Q: What does GAM give for LuLaO3 [R-3]?
A: The mean atomic volume is 16 Å³/atom.

Task: estimate the r²SCAN result for Li2SOH2 [Pmn2_1].
Answer: orientationally averaged effective hole mass (harmonic average) 0.923 m₀ and LiOH–LiSH mixing energy (Ama2 endmembers as reference) 28.75 meV atom⁻¹

Task: estimate the HSE06 result for RbBr3 [P-1] (remark: without LO-TO splitting).
Answer: top zone-centre optical mode 168 cm-1

Task: estimate the HSE06 result for TaLi3Se4 [P-43m] (remark: doubtful).
Answer: m_e* 1.55 m₀

Q: What does HSE06 give for LiGeN [P63mc]?
A: The a-axis lattice constant is 2.975 Å, the lattice constant c is 9.356 Å, the density is 4.333 g cm⁻³ and the avg. NN distance r_NN is 2.036 Å.

Task: estimate the PBEsol result for Mo4TiNb3 [P4/mmm].
Answer: lowest zone-center optical phonon frequency (negative if imaginary) 57.75 cm-1

Q: What does PBEsol give for RuTi6Te2 [P-62m]?
A: The lowest zone-center optical phonon frequency (negative if imaginary) is 106.1 cm-1.

Q: What does rVV10 give for Sc4Se3SCl4 [Fmm2]?
A: The bulk modulus B is 33 GPa.

Task: estimate the r²SCAN result for ordered BaRhSi1.5Ge1.5 [C2] (-2.25% uniaxial strain along [001], other dimensions held) (remark: without LO-TO splitting).
Answer: top zone-centre optical mode 346 cm-1

Task: estimate the HSE06 result for TiCu2Ir [Fm-3m].
Answer: lowest zone-center optical phonon frequency (negative if imaginary) 117.5 cm-1

Task: estimate the r²SCAN+D3(BJ)-ATM result for ordered In0.25Al0.75P0.25As0.75 [Pmm2] (remark: without LO-TO splitting).
Answer: top zone-centre optical mode 425 cm-1

Task: estimate the rev-vdW-DF2 result for InCsBr2 [R-3m] (+2.25% biaxial strain in the (0001) plane).
Answer: mean atomic volume 43 Å³/atom

Q: What does mBJ give for GaSb (+1.2% shear strain between [001] and [110])?
A: The calculated band-gap energy is 0.8 eV.
As measured, unstrained GaSb (sphalerite, F-43m) has a band gap of 0.72 eV (at Γ).

Task: estimate the vdW-DF3-opt1 result for ordered Ba3Sn0.5Ge0.5O [Fm-3m].
Answer: Hill-averaged shear modulus G_H 27.92 GPa, Hill-averaged Young's modulus 68.88 GPa, maximum phonon frequency at Γ (simulation cell) 308.7 cm-1, Hill-averaged Poisson ratio 0.234, polycrystalline longitudinal sound velocity 3.764 km s⁻¹ and aggregate shear-wave velocity V_S 2.219 km s⁻¹

Task: estimate the HSE06 result for Bi2GeO5 [Cmc21] (+2% biaxial strain in the (001) plane).
Answer: calculated smallest direct gap 3.856 eV
Measurements on Bi2GeO5 (orthorhombic, Cmc21) find an optical gap of 3.35 eV (powder, nanostructure, from absorption edge near 370 nm, nanosheet microflowers, UV-vis diffuse reflectance).

Q: What does vdW-DF give for BiSr2SbO6 [R-3] (remark: without LO-TO splitting)?
A: The top zone-centre optical mode is 580 cm-1.